With HISS, we obtain for a (100) slab of monoclinic Fe8Al2Si (C2/m, #12) (15.0 Å film) (remark: doubtful: it includes the strain energy of another functional's geometry) a surface energy of 1.30 J/m2.
Calculations on Pb substituting for In (PbIn) (6-fold site) in a sheet of In3Se4 (1 in 12) with SCAN+rVV10 yield a density of states within about 0.4 eV of the Fermi level of 0.182 states/eV per atom.
With DFT-PBEsol, we obtain for a (010) slab of orthorhombic ZrMnP (Pnma, #62) (3.6 Å film) a mean distance to the nearest neighbour of 2.413 Å, a distance between the film's outermost nuclei of 1.760 Å and a shortest distance between two atoms of 2.322 Å.
With TASK, we obtain for a neutral H vacancy (11-fold site) in Ac2SH4 (R-3m) (49-atom cell) a net spin moment of the cell of 1.003 μB and a largest spin moment on one atom of 0.083 μB.
With DFT (r2SCAN), we obtain for Li substituting for Ta (LiTa) in 211 MAX phase Ta2AlC (1 in 16) a density of states within about 0.4 eV of the Fermi level of 0.285 states/eV per atom.
With WC, we obtain for Ni substituting for Sn (NiSn) in Sr2PbO4-type Cd2SnO4 (1 in 4) (remark: doubtful: it includes the strain energy of another functional's geometry) a substitution energy of 3.59 eV.
With DFT-PBEsol, we obtain for P substituting for C (PC) (next to 3 Ta and 3 Ti) in trigonal TaTi2C3 (P-3m1, #164) (1 in 12) a substitution energy of 1.48 eV.
With DFT (r2SCAN), we obtain for tetragonal Nb5Mn (P4/mmm, #123) a lattice constant a of 3.197 Å, a lattice constant c of 9.828 Å, a density of 8.587 g/cm³, a mean distance to the nearest neighbour of 2.761 Å and a shortest distance between two atoms of 2.706 Å.